crystal & system & functional & remark & average length of the bonds undergoing the stretching vibration [angstrom] & Cartesian interatomic force constant along the bond [eV/Å²] & contribution of the assigned motion to the band [%] \\
\hline
Q³ α-cristobalite SiO$_{2}$(101) surface (4.9 SiOH nm⁻²) & band of the C-H stretch of CH3 bonded to N (mixed with the symmetric C-H stretch of CH3 bonded to N; the lower in wavenumber of 2 such; one mode per cell) at the reacting site after the step Zr-O-H* + Hf(NMe2)4 → Zr-O-Hf(NMe2)3* + HNMe2 (earlier: ZrCl4 binds at O-H and loses Cl as HCl, then H2O replaces the grafted group's Cl with OH, releasing HCl (three times)), 1.6 nm² cell & r2SCAN+rVV10 & the product may have lower forms & 1.103 & 26.9 & 73 \\